Calculated properties

aqueous-phase [IrCl4(H2O)2], octahedral, S = 1/2 by B3LYP-D4/C-PCM with 12 explicit outer waters => mean bond length from Ir to Cl 2.340 Å, mean bond length from Ir to water 2.058 Å, number of hydrogen bonds donated to the outer waters 4, number of hydrogen bonds accepted from the outer waters 3
[IrCl4(H2O)2]- in aqueous media, octahedral, S = 0 by B3LYP-D4/C-PCM with 12 explicit outer waters => mean bond length from Ir to Cl 2.390 Å, mean bond length from Ir to water 2.107 Å, number of hydrogen bonds donated to the outer waters 4, number of hydrogen bonds accepted from the outer waters 8